First-principles data

* CrZr2AsSe4 in R-3m: r2SCAN+rVV10 volumetric mass density 5.49 g/cc, E_compound − E_competing phases 169 meV/atom, cohesive energy Ec 4.81 eV per atom, D(EF) 0.45 per eV per atom
* InPd6Ba2B in Fm-3m, #225: r²SCAN volumetric mass density 7.98 g/cc, E_compound − E_competing phases 179 meV/atom, cohesive energy Ec 4.15 eV per atom, D(EF) 0.46 per eV per atom
* Co3Pr4O10 in P2_1/c, #14: r2SCAN+U volumetric mass density 7.14 g/cc, E_compound − E_competing phases 7 meV/atom, D(EF) 0.11 per eV per atom
* PdMn2 in Cmcm, #63: r²SCAN volumetric mass density 8.05 g/cc, E_compound − E_competing phases 20 meV/atom, cohesive energy Ec 3.86 eV per atom, D(EF) 0.63 per eV per atom
* NaCo3Ru4O12 in Im-3: r²SCAN volumetric mass density 6.55 g/cc, E_compound − E_competing phases 47 meV/atom, cohesive energy Ec 4.97 eV per atom, D(EF) 0.20 per eV per atom
* Zn2OCN2 in P-4m2, #115: r2SCAN+rVV10 volumetric mass density 4.19 g/cc, E_compound − E_competing phases 9 meV/atom, cohesive energy Ec 4.58 eV per atom
* MoNi2O5 in P-1, #2: r2SCAN+U volumetric mass density 5.82 g/cc, E_compound − E_competing phases 45 meV/atom
* MoFeLaBaO6 in P2_1/m, #11: r2SCAN+U volumetric mass density 6.70 g/cc, E_compound − E_competing phases 50 meV/atom
* GeIrF8 in C2/c, #15: r2SCAN+rVV10 volumetric mass density 5.79 g/cc, E_compound − E_competing phases 6 meV/atom, cohesive energy Ec 3.95 eV per atom
* SnCuV2 in P2_1/m, #11: r²SCAN volumetric mass density 7.81 g/cc, E_compound − E_competing phases 65 meV/atom, cohesive energy Ec 4.19 eV per atom, D(EF) 0.50 per eV per atom
* Ta12O11 in I4/mmm: r²SCAN volumetric mass density 13.22 g/cc, E_compound − E_competing phases 84 meV/atom, cohesive energy Ec 7.52 eV per atom, D(EF) 0.27 per eV per atom
* Ni4CuSe5 in Pnma, #62: r2SCAN+rVV10 volumetric mass density 6.96 g/cc, E_compound − E_competing phases 21 meV/atom, cohesive energy Ec 4.04 eV per atom, D(EF) 0.31 per eV per atom
* Cu2O3 in P2/c, #13: r2SCAN+U volumetric mass density 5.76 g/cc, E_compound − E_competing phases 128 meV/atom
* NbSrN2 in Pmmn, #59: r²SCAN volumetric mass density 5.72 g/cc, cohesive energy Ec 5.67 eV per atom, D(EF) 0.30 per eV per atom
* MgYLaO4 in P-3m1, #164: r²SCAN volumetric mass density 5.32 g/cc, cohesive energy Ec 6.46 eV per atom
* WSrBa2O6 in Fm-3m, #225: r²SCAN volumetric mass density 6.68 g/cc, E_compound − E_competing phases 23 meV/atom, cohesive energy Ec 6.06 eV per atom